First-principles data

Compound, Case, Functional, Remark, Result
Ir(100) with one Ir atom 1.8 Å below the surface replaced by Ru, -, BEEF-vdW on rescaled rev-vdW-DF2 geometries, "the same calculation in rev-vdW-DF2 missed its lab check on pure metals; the real surface reconstructs, unlike this one", "substitution energy (Ru taken from solid Ru, Ir returned to solid Ir) -0.21 eV; segregation energy (from the like site 3.8 Å deep, negative if this site is favored) -0.11 eV"
a-InGaZnO₄ at a low density of 4.75 g/cm³, "In atom (bonded to 5 O at 2.05 to 2.15 Å), undefected host, quenched structure no. 6", HSE06 on r²SCAN geometries, "such values missed their lab check, which had only other elements; a learned potential made the glass", quadrupole coupling C_Q of ¹¹⁵In 172 MHz